r²SCAN predicts that an O atom (bonded to 3 Ga; 2.66 Å from the defect) (the lower in shift of 2 such) at an O vacancy holding two H (charge 0; as two H on metals; the missing O was bonded to 3 Ga; nearest metals Ga at 1.7 Å, Ga at 1.9 Å, Ga at 2.3 Å, Ga at 3.3 Å and Ga at 3.4 Å) in amorphous Ga-Zn-O with Ga:Zn = 5:1 (remark: not checked against measurements; a learned potential made the glass; with the core hole its sign may differ) has an initial-state O 1s core-level binding energy shift relative to the O average in the defect-free film of -0.11 eV and a ΔEB(O 1s, initial state) with respect to the same site in the defect-free cell of -0.10 eV. r²SCAN gives an In atom (bonded to 5 O; 2.64 Å from the defect) at interstitial H (charge +1; as a hydroxyl; nearest metals In at 2.6 Å, In at 2.8 Å, In at 2.8 Å, Ga at 3.3 Å and In at 3.6 Å) in amorphous In-Ga-O with In:Ga = 2:1 (remark: not checked against measurements; a learned potential made the glass; without the cell's charged background, about 0.2 eV higher per unit of positive charge; with the core hole its sign may differ) an initial-state In 1s core-level binding energy shift relative to the In average in the defect-free film of 0.22 eV and a ΔEB(In 1s, initial state) with respect to the same site in the defect-free cell of 0.08 eV. r²SCAN predicts that an O atom (bonded to 3 Ga; 3.21 Å from the defect) at an O vacancy (charge +2; the missing O was bonded to 3 Ga; nearest metals Ga at 1.4 Å, Ga at 2.0 Å, Ga at 2.3 Å, Ga at 2.7 Å and Ga at 3.3 Å) in a-Ga2O3 (remark: not checked against measurements; a learned potential made the glass; without the cell's charged background, about 0.2 eV higher per unit of positive charge; with the core hole its sign may differ) has an initial-state O 1s core-level binding energy shift relative to the O average in the defect-free film of 0.31 eV and a ΔEB(O 1s, initial state) with respect to the same site in the defect-free cell of -0.28 eV. r²SCAN predicts that an In atom (bonded to 6 O; 3.95 Å from the defect) at an O vacancy (charge 0; the missing O was bonded to 3 In; nearest metals In at 1.6 Å, In at 1.9 Å, In at 2.1 Å, In at 3.6 Å and In at 3.6 Å) in amorphous In-Zn-O with In:Zn = 5:1 (remark: such values missed their lab check, which had only other elements; a learned potential made the glass) has a QCC C_Q for In-115 of -80 MHz and a quadrupolar asymmetry of 0.56. r2SCAN+rVV10 predicts that the band of the O-C stretch of CH3 bonded to O (the 3rd highest in wavenumber of 3 such; one mode per cell) at the reacting site before the step O-Hf(OMe)3* → O-HfH(OMe)2* + H2C=O (earlier: Hf(OMe)4 monomer binds at O-H and loses OMe as MeOH) on SiO2(101) (α-cristobalite, 4.9 single silanols/nm²) (1.6 nm² cell) (remark: not checked against measurements) has an IR band intensity per simulation cell (electric field along the surface normal) of 0.6 km/mol. RPBE//rev-vdW-DF2 gives atomic I adsorbed on Ru(0001) precovered with 1.3 dmbd per nm² (1.59 nm² cell, dmbd: 2,3-dimethylbutadiene) (remark: the same calculation in rev-vdW-DF2 missed its lab check on clean surfaces; the clean surface's cell may differ in width) a change in adsorption energy relative to the clean surface (positive = weaker binding) of 0.17 eV. r²SCAN predicts that a Si vacancy near the Al2O3/Si(001) interface (0.2 Å into the Si from interface 1, the upper (001) face of Si against Al2O3, at a site bonded to 2 O + 2 Si) (remark: one site in one model; includes a wider rearrangement of the stack; the carrier is trapped on other atoms nearby; its rebonding leaves an atom further out short of a bond; not converged with the cell's size; the same calculation in HSE06 missed its lab check) has a Hubbard U of the defect level, U_eff, with q = -1 as the middle charge state of -0.34 eV. HSE06-D3(BJ)//r2SCAN+rVV10 predicts that the reaction Sc(hfac)* + Hhfac(g) → Sc(hfac)2* + H* (on O) at a top Sc atom (originally bonded to 5 O) on bare bixbyite Sc2O3(111) (1.67 nm² cell) (remark: not checked against measurements; a state may be metastable) has a reaction energy ΔE for taking up the ligand of -1.99 eV. RPBE//rev-vdW-DF2 predicts that the splitting of surface-bound H2O2 into 2 surface-bound OH fragments on the (111) face of iridium already carrying 7.8 CO per square nanometer (1.03 nm² cell) (remark: not checked against measurements) has a reaction energy with each species adsorbed separately of -1.87 eV. HSE06 gives Ni on La's site in hexagonal La2O3 (P-3m1) (charge -2, spin 1/2, about C1 symmetry, nucleus: La with 7 O at 2.33 to 2.98 Å, 3.51 Å from the atom with the most spin, mean of 2 alike) a Voronoi spin population of the atom of 0.000 electrons. r²SCAN gives a Zn atom (with a share of the trapped electrons; neighbours O at 1.89, 1.97 and 2.18 Å; nearest metal Zn at 2.40 Å; 2.2 Å from the defect) at an O vacancy holding one H (charge -1; as H on metal; the missing O was bonded to 1 Ga and 3 Zn; nearest metals Zn at 1.6 Å, Zn at 2.2 Å, Zn at 2.2 Å, Ga at 2.3 Å and Zn at 3.3 Å) in amorphous Ga-Zn-O with Ga:Zn = 1:5 (remark: a learned potential made the glass; it may ionize in a larger cell; metals trap two of the electrons, and in HSE06 such forms are almost never as stable as charge +1) an additional s electron count in the atom's sphere compared with its defect-free value of 0.08. r2SCAN on HSE06 geometries gives Y at the Zr position paired with F at the O position in zircon (ZrSiO4) (charge +1, spin 1/2, about C1 symmetry, nucleus: F with 1 Si at 1.66 Å, 1 Y at 2.34 Å and 1 Zr at 2.57 Å, part of the defect, 3.02 Å from the atom with the most spin) a Voronoi spin population of the atom of 0.001 electrons. HISS gives an O vacancy with added H near the interface of amorphous ZrO2 on amorphous Al2O3 (1.9 Å into the amorphous Al2O3 from interface 1) (remark: one site in one model; a lower structure may be missing; the passivant doesn't stay bonded at the defect; includes a wider rearrangement of the stack; not checked against measurements) a passivation reaction energy at the midgap Fermi level of amorphous ZrO2, chemical potential set by H2 molecules (negative if exothermic) of -0.64 eV. DD-r2SCAN predicts that a missing N atom paired with P at the N position in wurtzite gallium nitride (net spin 0 μB at charge +1 and 1 μB at charge 0, in a metastable form at charge +1) has a configuration-coordinate difference ΔQ between the q = +1 and q = 0 equilibrium geometries of 3.06 amu^½ Å and a largest single-atom relaxation between charge states +1 and 0 of 0.20 Å. r2SCAN+rVV10 gives the reaction As (adatom) + P (top layer) → As (top layer) + P (adatom) (incorporation of an adatom) on clean GaP(110) surface (1.25 nm² cell) (remark: charges from the smooth valence density) a Bader charge of the As atom (as an adatom) of -0.14 e and a Bader charge of the As atom (in the top layer) of -0.55 e. HSE06 predicts that Cl on O's site in a stack of monoclinic HfO2(010) between TiN(001) electrodes with 3.7 more O per nm² (10.2 Å from the electrode's outer plane at interface 1, in the monoclinic HfO2, at a site bonded to 3 Hf, 9.4×10¹³ per cm²) (remark: one site in one model; the charge is unsure) has an equilibrium defect charge state at the electrode's Fermi level of 1 e.